Calculated properties

MgCN2 (R-3m)
functional: PBE0
theoretical Eg^dir: 6.650 eV

Ag2Ga2TeSe3 (C2), with the lattice vectors of Ag2Al2TeSe3
functional: GW (G0W0@r2SCAN)
theoretical bandgap energy: 1.39 eV

Co2RhAl3 (P4/mmm)
functional: r2SCAN
frequency of the lowest Γ-point optical mode (negative values denote imaginary frequencies): 145.9 cm-1

Sr6SeSTe4 (C2/m)
functional: PBEsol
frequency of the lowest Γ-point optical mode (negative values denote imaginary frequencies): 53.16 cm-1
mean electronic dielectric constant ε∞: 5.950
n∞ (orientational average): 2.439

La2YO3 (P-3m1), +2.4% biaxial strain in (0001), no Poisson relaxation
functional: GAM
DOS near EF (about ±0.2 eV): 0.608 states/eV per atom
E_strained − E_unstrained: 11.23 meV atom⁻¹
average in-plane stress (tensile positive): 5.367 GPa

LaCuS2 (P3m1), external pressure of 2 GPa
functional: PBEsol
frequency of the lowest Γ-point optical mode (negative values denote imaginary frequencies): 82.37 cm-1
mean electronic dielectric constant ε∞: 9.127
n∞ (orientational average): 3.021
birefringence Δn (ne − no): -0.005

HfNbSi2As2 (P4mm)
functional: PBEsol
cell volume per atom: 16.5 Å3/atom

half-Heusler ZrIrSb
functional: r2SCAN
cell volume per atom: 21.2 Å3/atom

SrRu2GeAs (I4mm), biaxially strained by +3% in the (001) plane
functional: PBEsol
remark: without LO-TO splitting
highest optical phonon frequency at Γ: 260 cm-1

BaAu2SiTe3Se (P1), -0.8% uniaxial strain along [100]
functional: GW (G0W0@HSE06)
theoretical bandgap energy: 1.60 eV

TiTa2Nb3 (P4/mmm), -3% uniaxial strain parallel to [110]
functional: r2SCAN
frequency of the lowest Γ-point optical mode (negative values denote imaginary frequencies): 46.19 cm-1

CuAl4Si (R-3m)
functional: PBEsol
c-axis resistivity–mean free path product: 18.45 10⁻¹⁶ Ω m²

Zn2GaPN4 (I-4)
functional: PET-OMAD-S (machine-learned potential)
remark: without LO-TO splitting
highest optical phonon frequency at Γ: 858 cm-1

Ba4Ge3O10 (I4/mmm), -0.75% uniaxial strain along [110]
functional: PET-MAD-S 1.6+D3(BJ) (machine-learned potential)
cell volume per atom: 13.0 Å3/atom

CaTlSbCl6 (P312)
functional: r2SCAN+SOC
direction-averaged hole mass mh (harmonic mean): 1.499 mₑ

SiGe (P-4m2), +2% uniaxial strain parallel to [100]
functional: PBEsol
E_strained − E_unstrained: 3.675 meV atom⁻¹
uniaxial normal stress (compression negative): 2.734 GPa